Simulation summary

Task: estimate the optB86b-vdW on r²SCAN geometries result for dissolved Au in Zr in P63/mmc (remark: the same calculation in r2SCAN missed its lab check on differences between solutes).
Answer: Q_vac (equilibrium, from the most stable site) 2.93 eV

Task: estimate the RPBE on r²SCAN geometries result for solute Pd atoms in hafnium metal (Hf) in P63/mmc (remark: the same calculation in r2SCAN missed its lab check on differences between solutes).
Answer: Q_vac (equilibrium, from the most stable site) 2.81 eV

Q: What does DFT-r2SCAN give for solute Be atoms in copper (Cu) in Fm-3m (remark: this method missed its lab check on differences between solutes)?
A: The Q_vac (equilibrium, from the most stable site) is 1.79 eV.